{"formula": "NiGeS3", "sg": "Amm2", "xc": "r²SCAN with spin–orbit coupling", "spin-orbit-induced spin splitting in the valence band [meV]": 14, "valence-band spin-splitting coefficient α [eV Å]": 0.22, "conduction-electron spin splitting [meV]": 13}